| compound | space group | system | method | lowest optical phonon frequency at Γ (imaginary shown as negative) [1/cm] |
|---|---|---|---|---|
| NaSr2SiI | P4mm | - | PBEsol | 42.07 |
| Pb4SnS3Te2 | I4mm | - | SevenNet-l3i5 (machine-learned potential) | -113.5 |
| Cd5S2SeTe2 | R3m | -2.25% uniaxial strain along [0001] | PET-MAD-S 1.6 (machine-learned potential) | 14.88 |
| indium phosphide | - | -2% biaxial strain in the (001) plane | PBE | 288.7 |
| ZrMoSiGe | P4/mmm | - | PET-OMAD-S (machine-learned potential) | 42.01 |
| LiPd2As | Fm-3m | - | PBE | 101.6 |
| In2AsP | P-4m2 | +2.4% biaxial strain in the (001) plane | LDA | 59.87 |
| B2NP | R3m | -2% biaxial strain in the (0001) plane | GFN1-xTB (tight binding) | 280.5 |